Simulation summary

TASK predicts that BaSe₂Te (No. 113) has an average electron effective mass of 0.68 m_0.
When unstrained FePt3 (disordered fcc, Fm-3m) is measured, the saturation moment per atom is 1 μB (disordered by cold working, low temperature). DFT (r2SCAN) predicts that L12 FePt₃ (No. 221) (uniaxially strained by -0.8% along [111]) (remark: not the ground state) has a total magnetic moment per atom of 1.17 μB per atom.
r²SCAN-L gives Pb₂Sn₃O₈ (No. 12) a calculated smallest direct gap of 2.506 eV.
DFT-PBEsol gives ordered In₀.₅Ga₀.₅Bi (No. 12) (+2.4% isotropic strain within the (001) plane) an electronic density of states near the Fermi level (within about 0.2 eV) of 0.489 states/eV per atom, a strain energy Es of 5.853 meV atom⁻¹ and a mean in-plane stress σ∥ (positive = tensile) of 1.298 GPa.
TPSS predicts that Mg₂SnCdSe₄ (No. 12) (remark: doubtful: it includes the strain energy of another functional's geometry) has a ΔHf of -0.91 eV per atom.
DFT-PBEsol predicts that ScBiO₄ (No. 65) (pressure: 6 GPa) has an average electron effective mass of 0.23 m_0.
PET-OMAD-S (machine-learned potential) predicts that Ag₆AlSn₃ (No. 8) has a mean atomic volume of 19.5 Å³/atom.
DFT-PBEsol gives V2Ru (P-3m1) an electronic density of states near the Fermi level (within about 0.2 eV) of 0.751 states/eV per atom and an avg. Fermi velocity vF of 4.295 10⁵ m/s.